| Formula | Symmetry | System | Theory | Remark | Result |
|---|---|---|---|---|---|
| PbTi3O7 | C2 | - | r2SCAN | - | net moment 0.00 μB/atom |
| In3Ga3As2P4 | I-42d | - | r2SCAN | - | volume 23.7 Å³/atom |
| NiTiSi2O7 | P1 | - | r2SCAN+U | - | theoretical band gap 3.67 eV |
| InSnBi intermetallic | P6$_{3}$/mmc, #194 | - | r2SCAN+rVV10 | - | energy of formation 0.04 eV/atom |
| RuZnSn intermetallic | Fdd2, #43 | temperature: 300 | Boltzmann equation in PET-MAD, on a structure that the potential relaxed and DFT didn't | without scattering by electrons | mean lattice thermal conductivity at 300 K by the Boltzmann equation in a learned potential 4.13 W/(m K); lattice thermal conductivity in its best direction at 300 K by the Boltzmann equation in a learned potential 5.07 W/(m K); lattice thermal conductivity in its worst direction at 300 K by the Boltzmann equation in a learned potential 3.37 W/(m K); ratio of the best direction's lattice thermal conductivity to the worst's at 300 K by the Boltzmann equation in a learned potential 1.51; mean lattice thermal conductivity with one isotope of each element at 300 K by the Boltzmann equation in a learned potential 4.23 W/(m K); lattice thermal conductivity along a at 300 K by the Boltzmann equation in a learned potential 3.96 W/(m K) |
| Fe$_{5}$Ge$_{2}$Te$_{2}$ | P-3m1, #164 | - | r2SCAN | - | energy of formation -0.03 eV/atom |
| Al$_{3}$LiSb$_{2}$Te$_{2}$ | P-4m2, #115 | temperature: 300 | r2SCAN+rVV10 | - | lattice thermal conductivity along c at 300 K by the Boltzmann equation in r2SCAN 5.65 W/(m K) |
| radium titanium oxide RaTiO$_{3}$ | P4mm, #99 | - | a fit to the RPA's screening (on r2SCAN's bands) | - | inverse range of the screening 1.44 Å⁻¹ |
| fluorite-type Al$_{2}$Au | - | - | r2SCAN | - | width of the clear window above the lowest plasmon 0.00 eV; width of the hyperbolic range of photon energy 0.00 eV; lightness L* 65; yellowness b* 5; least plasma energy over polarisations 7.72 eV; ratio of the second-greatest to the greatest of the three principal plasma energies 1 |
| Sr3Pb2Be4Ti4O17 | C2 | - | HSE06 | - | theoretical band gap 3.52 eV |
| magnesium tungsten oxide Mg$_{2}$W$_{3}$O$_{8}$ | P6$_{3}$mc, #186 | temperature: 300, grain: 50 | r2SCAN+U | - | lattice thermal conductivity along c at 300 K by the Boltzmann equation in r2SCAN+U 11.53 W/(m K); share of the lattice thermal conductivity in r2SCAN+U at 300 K that is left in grains of 50 nm 34 % |
| GeS$_{2}$ | P4$_{2}$/nmc, #137 | - | DD-r2SCANH with spin-orbit coupling | - | excess of the least direct gap over the band gap by DD-r2SCANH 0.16 eV |
| BaHfSbScSe$_{6}$ | Pc, #7 | - | HSEsol, of the electrons alone, at long wavelengths | - | refractive index 2.982; birefringence 0.153 |
| BaW6Br11Cl3 | R3 | (11-20) surface | r2SCAN | - | surface energy 0.19 J/m2 |
| Mo$_{2}$S$_{4}$Se$_{2}$W(01-18) | P3m1, #156 | - | r2SCAN+rVV10 | may be polar | surface energy 1.11 J/m2 |
| NdCrOS2 | C2/m | (20-1) surface | r2SCAN | - | surface energy 1.19 J/m2 |